DFT results

thermal ALD Mo on Mo(110), pulse sequence Mo(C6H6)2 → CH3CH2I → H2, doses: 10 Pa for 2 s then 100 Pa for 10 s then 100 Pa for 10 s, with 5 s purges | a mean-field microkinetic model on r2SCAN+rVV10//rev-vdW-DF2 (worse than guessing on published processes) (remark: this model missed its lab check; the model has no sink for the precursor's carbon, so any that stays limits growth; no growth of Mo, with solid MoC favoured; that may be false, as this functional puts deposition too far uphill; a gap in growth may be false, as a full layer can jam in the model) | net Mo atom uptake per ALD cycle at 200 °C: 0.00 atoms/nm²
thermal ALD of Mo3Si on Si-terminated Mo3Si(110) from MoO2Cl2, then SiH3N(CH3)2, doses: 10 Pa for 2 s then 100 Pa for 10 s, with 5 s purges | a mean-field microkinetic model on r2SCAN+rVV10//rev-vdW-DF2 (worse than guessing on published processes) (remark: this model missed its lab check; some by-products' volatility is assumed; saturation is unsure, as dense layers rebuild the surface; no growth of Mo3Si, with solid SiO2 favoured; that may be false, as this functional puts deposition too far uphill; not yet steady) | net Mo atom uptake per ALD cycle at 100 °C: 0.00 atoms/nm² | net Si atom uptake per ALD cycle at 100 °C: 0.0092 atoms/nm²
thermal-mode ALD of MoSi2, step 1 MoCl4, step 2 Si3H8, on the Si-terminated tetragonal MoSi2(112) growth surface, doses: 10 Pa for 2 s then 100 Pa for 10 s, with 5 s purges | a mean-field microkinetic model on optB88-vdW//rev-vdW-DF2 (worse than guessing on published processes) (remark: this model missed its lab check; some by-products' volatility is assumed; saturation is unsure, as dense layers rebuild the surface; no growth of MoSi2, with solid MoCl2 favoured; that may be false, as this functional puts deposition too far uphill) | net Mo atom uptake per ALD cycle at 100 °C: 0.00 atoms/nm² | net Si atom uptake per ALD cycle at 100 °C: 0.00 atoms/nm² | net Mo atom uptake per ALD cycle at 200 °C: 0.00 atoms/nm² | net Si atom uptake per ALD cycle at 200 °C: 0.00 atoms/nm²